r2SCAN ΔSCF on r2SCAN+rVV10 geometries run on amorphous InGaZnO4 with 6.9 OH groups/nm², surface Zn atom (bonded to 4 O; 2.6 Å below the adsorbate-free surface's top heavy atom; one of 2 alike) beside reacted SiMe3Cl (split into C3H9Si (on O) and Cl (on In)), areal coverage of 0.86 per square nanometer (remark: its lab check passed, but had no case like this; one small patch, and a learned potential made the glass; the surface is metastable, as it has a lower form; other products may be lower) finished: zinc 2p3/2 core-electron binding energy shift (ΔCEBE) from the same level in the substrate = 0.27 eV, Zn 2p3/2 initial-state shift vs. the substrate line = 0.16 eV, Zn 2p3/2 XPS shift due to final-state effects, measured from the substrate's own peak = 0.11 eV
transition-state theory on HSE06-D3(BJ)//r2SCAN+rVV10 run on amorphous SiO2 with 4.1 OH/nm², reaction C8H11O2Si* + H2 → C8H12O2Si + H* at a full inhibitor layer of trimethoxy(phenyl)silane (bound by SiPh(OMe)3 + H* → SiC8H11O2* + CH4O; 2.1 per nm²), supercell area 1.45 nm², p_gas = 10 Pa (remark: r2SCAN+rVV10 missed its lab check on layers' densities and losses; one patch of a glass that a learned potential made; the slab has a lower form) finished: log10 of the net turnover frequency in s⁻¹ at 150 °C, neglecting competing reactions = -28.4, log10 of the net turnover frequency in s⁻¹ at 250 °C, neglecting competing reactions = -22.5, log10 of the net turnover frequency in s⁻¹ at 350 °C, neglecting competing reactions = -18.6, log10 of the net turnover frequency in s⁻¹ at 450 °C, neglecting competing reactions = -15.7